Simulation summary

3-hexyne adsorbed on α-cristobalite SiO2(101) with 2.4 OSiMe3 and 2.4 OH per nm², intact molecule, surface coverage 0.61 nm^-2 by r²SCAN+rVV10 (remark: distant slab atoms move, so it may depend on the cell's size; one of several forms of this termination; at best metastable, as a reacted form is lower in r2SCAN+rVV10) -> shortest non-bonded adsorbate C to surface H distance 2.12 Å